DFT results

Calculations on ZrTiTc2 (Fm-3m) with r2SCAN yield a logarithmic average phonon frequency ω_log in r2SCAN of 19.8 meV, a clean-limit London penetration depth (r2SCAN) of 34 nm, an intrinsic coherence length ξ0 from r²SCAN of 687 nm, a r2SCAN product λ⟨ω²⟩ of EPC constant and mean square phonon frequency of 215 meV² and a clean-limit depairing current density of 13 MA/cm².
Calculations on Zr2N2Se (P-3m1) with HSE06 yield a calculated band gap of 1.14 eV.
Calculations on MoTc2Si (Fm-3m) with PBEsol yield an electron-phonon-coupling-weighted log-average phonon energy of 18.5 meV, an intrinsic London penetration depth of 53 nm, a clean-limit coherence length of 207 nm, a relative width of the superconducting gap distribution on the Fermi surface of 71 % and a λ⟨ω²⟩ of 240 meV².
With PBE, we obtain for Nb5Pt3 (C2) a formation energy of -0.48 eV/atom.
Calculations on Y2Co3Si5 (C2/c) with r2SCAN (remark: the magnetic order is undecided) yield a magnetic moment of 0.00 μ_B/atom.
Calculations on Cd3Sb2Se6 (I-43m) with r2SCAN+rVV10 yield a phonon energy ħω below which 90% of the lattice screening arises of 27 meV.
Calculations on Cr3Pt (Pm-3n) with r2SCAN yield a formation energy of -0.15 eV/atom.
Calculations on AcBr2F (P6_3/mmc) with HSE06 yield a calculated band gap of 5.27 eV.
With r2SCAN, we obtain for ScHfOsAl (F-43m) a formation energy of -0.53 eV/atom.
Calculations on SrCd4Al (Cmmm) with PBEsol yield a calculated density of 6.69 g/cc and a density of states at the Fermi level of 0.32 per eV per atom.
Experiment gives MoSe2 (P63/mmc) an electron mass of 0.8 m_e (monolayer). With r2SCAN+D4, we obtain for 2H-molybdenum diselenide (P6_3/mmc) an electron effective mass m* of 0.75 m₀.
With PBEsol, we obtain for Mg2Pt5Zn3 (Pmmm) a calculated density of 14.02 g/cc and a density of states at the Fermi level of 0.22 per eV per atom.